Simulation summary

We ran RPBE on r2SCAN geometries on Ga_Mo in a-MoN (mean over sites) (remark: not checked against measurements; a learned potential made the glass; other atoms move most in some hops; only 2 sites gave a value; sites were chosen for an easy hop of the host's atom) and found that its barrier to hop into a neighbouring Mo vacancy is 0.58 eV.